DFT results

[DFT (PBEsol)] Ti2CN (space group R-3m), Mo substituting for Ti, 25% Mo: a-axis lattice constant = 3.005 Å, cell length c = 14.89 Å, ⟨dNN⟩ (dopant site, 6-fold coordination) = 2.161 Å, ΔV_atom/V_atom = 1.043 %
[r2SCAN meta-GGA] Al₂Ru₄NbTi (space group P4/mmm), Al-site Ga (GaAl) (site 1 of 2), substituted fraction x = 1/8: a-axis lattice constant = 4.319 Å, cell length c = 6.106 Å, ⟨dNN⟩ (dopant site, 8-fold coordination) = 2.646 Å, ΔV_atom/V_atom = 0.054 %
[DFT (PBEsol)] MgInAlO4 (space group R3m), Bi substituting for Mg, 1 in 4: a-axis lattice constant = 3.325 Å, cell length c = 26.07 Å, ⟨dNN⟩ (dopant site, 4-fold coordination) = 2.228 Å, ΔV_atom/V_atom = 6.082 %
[r2SCAN meta-GGA] TaNbCN (space group Pmm2), O substituting for N, 12.5% O: a-axis lattice constant = 2.872 Å, length of lattice vector b = 3.004 Å, cell length c = 5.178 Å, ⟨dNN⟩ (dopant site, 6-fold coordination) = 2.283 Å, ΔV_atom/V_atom = 0.048 %
[DFT (PBEsol)] Si2GeC (space group P1): a-axis lattice constant = 6.034 Å, length of lattice vector b = 6.056 Å, cell length c = 6.058 Å
[r2SCAN meta-GGA] Ga₂In₃As₃Sb₂ (space group Cm): a-axis lattice constant = 7.498 Å, length of lattice vector b = 4.329 Å, cell length c = 17.90 Å
[DFT-LDA] PbTi3 (space group P63/mmc): a-axis lattice constant = 5.843 Å, cell length c = 4.698 Å, density = 8.389 g/cm^3, mean nearest-neighbor separation = 2.843 Å, shortest interatomic distance = 2.817 Å
[r2SCAN meta-GGA] CdMgS₂ (space group R3̄m), Cd-site Ga (GaCd), substituted fraction x = 1/7: a-axis lattice constant = 3.761 Å, cell length c = 18.47 Å, ⟨dNN⟩ (dopant site, 6-fold coordination) = 2.648 Å, ΔV_atom/V_atom = -0.746 %
[DFT (PBEsol)] InAl5As6 (space group Cm), Zn substituting for Al (site 1 of 5), 6.67% Zn: a-axis lattice constant = 15.08 Å, length of lattice vector b = 4.037 Å, cell length c = 9.678 Å, ⟨dNN⟩ (dopant site, 4-fold coordination) = 2.447 Å, ΔV_atom/V_atom = -0.269 %
[DFT (PBEsol)] HfCdAs₂O₈ (space group I4̄m2): a-axis lattice constant = 6.882 Å, cell length c = 6.165 Å, density = 6.469 g/cm^3, mean nearest-neighbor separation = 1.793 Å, shortest interatomic distance = 1.710 Å
[DFT (PBE)] BaTi2As2O (space group P4/mmm), Na substituting for Ba, 1 in 4: a-axis lattice constant = 4.054 Å, cell length c = 7.305 Å, ⟨dNN⟩ (dopant site, 22-fold coordination) = 3.828 Å, ΔV_atom/V_atom = -1.375 %
[DFT (PBE)] indium mononitride (InN), N-site C (CN), 12.5% C doping: a-axis lattice constant = 3.586 Å, cell length c = 5.838 Å, ⟨dNN⟩ (dopant site, 4-fold coordination) = 2.195 Å, ΔV_atom/V_atom = 1.025 %